Formula & Functional & Remark & ZPE-uncorrected reaction energy (electronic energies only) [eV] & Reaction free energy at 200 °C with each gas at 1 bar [eV] & Reaction free energy at 300 °C with each gas at 1 bar [eV] & Reaction free energy at 400 °C with each gas at 1 bar [eV] \\
\hline
reaction Co(CO)3(NO)(g) + 4 SiH3Cl(g) → CoSi2(s) + 2 SiCl2(g) + 3 CO(g) + 6 H2(g) + NO(g) & optB88-vdW//rev-vdW-DF2 & this method missed its lab check, putting depositions too far uphill & 4.93 & 0.31 & -0.54 & -1.40 \\